Calculated properties

[r2SCAN] Co3 Pd1 Te8 (C2/m, #12), uniaxial [010] strain of +1.6%, laterally clamped: mean distance to the nearest neighbour = 2.566 Å, shortest distance from Co to its first shell of neighbours = 2.547 Å, longest distance from Co to its first shell of neighbours = 2.584 Å
[PBEsol+D3(BJ)] C6H4Br2O2Te (Pc, #7), in the C6H4Br2O2Se lattice: calculated band gap = 2.34 eV
[LDA] Co2 P2 Zr1 (P-3m1, #164): density of states within about 0.2 eV of the Fermi level = 0.821 states/eV per atom
[SG4] Ga2 In5 Sb7 (R3m, #160): volume = 32.8 Å³/atom